Simulation summary

At the PBEsol level, Ni₂Ti₂GeSi (P2₁/m) (+1% biaxial strain in the (010) plane) shows a strain energy E_s of 2.207 meV per atom and an average of the two in-plane principal stresses (tension taken as positive) of 2.693 GPa.
According to rev-vdW-DF2, Mo₃TiS₈ (P6̄m2) (-2% biaxial strain in the (0001) plane) has a strain energy E_s of 12.02 meV per atom and an average of the two in-plane principal stresses (tension taken as positive) of -5.474 GPa.